1. hydroxylated monoclinic ZrO2(-111) surface (4.5 bridging OH/nm²), O atom (in C4H10O3P; bonded to P; accepting an H bond from O) of reacted BuPO3H2 (split into C4H10O3P (on Zr) and H (on O)), adsorbate coverage of 0.75 per nm²: r2SCAN+rVV10 (remark: other products may be lower) bonded O–P distance 1.50 Å, H···A hydrogen-bond length (accepted from O) 1.63 Å, z − z(top heavy atom of the adsorbate-free surface) 1.7 Å